Calculated properties

Formula & Symmetry & Method & Result \\
\hline
Mn2NiRh5B2 & P4/mbm & DFT (r2SCAN) & shortest Rh–B bond length 2.12 Å; shortest Ni–Rh bond length 2.53 Å; shortest Mn–B bond length 2.54 Å \\
Al$_{3}$Ru$_{2}$NiZr$_{2}$Hf & Amm2 & DFT (r2SCAN) & theoretical band gap including spin-orbit coupling 0.00 eV \\
Pt$_{4}$Pd$_{2}$Ta & C2/m & DFT (r2SCAN) & plasma frequency ω$_{p}$ 3.52 eV; rms Fermi velocity ⟨v_F²⟩^(1/2) 3.15 ×10⁵ m/s; ρ$_{0λ}$ product 14.1 ×10⁻¹⁶ Ω m²; plasma frequency along the direction where it is lowest 2.76 eV; Drude plasma energy (maximum over directions) 3.90 eV; ρ$_{0λ}$ along the best axis 11.4 ×10⁻¹⁶ Ω m² \\
MnKCl$_{2}$F & P4/mmm & r2SCAN+U & formation energy per atom -2.28 eV atom⁻¹ \\
monoclinic Cu$_{2}$SiS$_{3}$ & Cc & r2SCAN+SOC & spin splitting of the valence band 1 meV; valence-band spin-splitting strength α$_{v}$ 0.06 eV Å; conduction band spin-splitting energy 0.00 meV \\
Ga$_{4}$In$_{9}$Sc$_{11}$ & Cmmm & DFT (r2SCAN) & Fermi-level density of states 0.40 per eV per atom \\
Sc5Co2In4 & Pbam & DFT (r2SCAN) & bulk modulus 82 GPa \\
MgZn2-type Re$_{2}$Y & - & DFT (r2SCAN) & per-atom electron population of the occupied Y(4d) states 2.2; E$_{F}$-referenced center of mass of the occupied Y 4d partial DOS -2.29 eV; per-atom electron population of the occupied Re(5d) states 5.9; E$_{F}$-referenced center of mass of the occupied Re 5d partial DOS -2.73 eV \\
PtRh$_{4}$La$_{7}$ & Cm & DFT (r2SCAN) & per-atom electron population of the occupied Pt(5d) states 8.9; E$_{F}$-referenced center of mass of the occupied Pt 5d partial DOS -3.84 eV \\
TiO$_{2}$ & C2/m & DFT (r2SCAN) & per-atom electron population of the occupied Ti(3d) states 1.9; centre of gravity of the occupied Ti 3d states with respect to the top of the valence band -3.42 eV; per-atom electron population of the occupied O(2p) states 4.9; centre of gravity of the occupied O 2p states with respect to the top of the valence band -2.55 eV \\
RuLaBN & P4/nmm & DFT (r2SCAN) & average Bader volume of La 18.9 Å3; average Bader volume of Ru 16.1 Å3; average Bader volume of B 6.2 Å3; average Bader volume of N 14.8 Å3 \\
IrYAsO & P4/nmm & DFT (r2SCAN) & shortest Y–O bond length 2.26 Å; shortest Ir–As bond length 2.45 Å \\
IrRu$_{2}$V$_{5}$ & I4/mmm & DFT (r2SCAN) & per-atom electron population of the occupied V(3d) states 3.9; E$_{F}$-referenced center of mass of the occupied V 3d partial DOS -2.35 eV; per-atom electron population of the occupied Ru(4d) states 7.3; E$_{F}$-referenced center of mass of the occupied Ru 4d partial DOS -3.54 eV; per-atom electron population of the occupied Ir(5d) states 7.8; E$_{F}$-referenced center of mass of the occupied Ir 5d partial DOS -4.47 eV \\
SnI$_{4}$O$_{12}$ & P-1 & r2SCAN+rVV10 & avg. Bader charge (Sn) 2.66 e; avg. Bader charge (I) 2.75 e; avg. Bader charge (O) -1.14 e \\
Mn$_{3}$Ag$_{2}$Br$_{8}$ & R-3m & hybrid DFT (HSE06) & magnitude of the largest Mn magnetic moment within atomic spheres 4.56 μB \\
Cs$_{3}$HSe$_{2}$O$_{8}$ phase III & - & DFT (r2SCAN) & elastic constant C$_{46}$ -2.8 GPa \\
Mo$_{2}$Sr$_{5}$N$_{7}$ & P-1 & DFT (r2SCAN) & band gap pressure coefficient 8.6 meV/GPa; theoretical band gap volume deformation potential -0.58 eV; theoretical volume deformation potential of the minimum direct band gap -0.58 eV; bulk modulus 67.8 GPa \\
CaBiTaO6 & P-31c & DFT (r2SCAN) & V$_{zz}$ at the O nucleus 7.78 ×10²¹ V/m²; EFG asymmetry parameter η at the O site 0.34; magnitude of e²qQ/h at the O site 4.82 MHz; highest nuclear quadrupole resonance frequency of oxygen 1.41 MHz \\
W$_{3}$PaRb$_{2}$O$_{12}$ & R-3m & DFT (r2SCAN) & theoretical band gap including spin-orbit coupling 0.00 eV \\
Pd$_{6}$LaGe$_{4}$ & P-6m2 & DFT (r2SCAN) & real relative permittivity (n² − k²) at 633 nm 0.18; imaginary part of the dielectric function at 633 nm 17 \\
W2Ni8Pt & C2/m & DFT (r2SCAN) & mean atomic volume 11.8 Å³ per atom \\
Tl3InNp2S6 & C2/m & r2SCAN+rVV10 & Tl 6s projected DOS at the Fermi level (states/eV per Tl atom) 0.00; Tl 6p projected DOS at the Fermi level (states/eV per Tl atom) 0.003; In 5s projected DOS at the Fermi level (states/eV per In atom) 0.011; In 5p projected DOS at the Fermi level (states/eV per In atom) 0.00; Np 6d projected DOS at the Fermi level (states/eV per Np atom) 0.011; Np 5f projected DOS at the Fermi level (states/eV per Np atom) 0.10 \\
C$_{6}$N$_{2}$Se$_{2}$S$_{2}$Cl$_{2}$ & P2$_{1}$/c & r2SCAN+rVV10 & mean atomic volume 16.3 Å³ per atom \\
Zn$_{2}$BO$_{4}$H & P2$_{1}$ & DFT (r2SCAN) & bulk modulus 29 GPa \\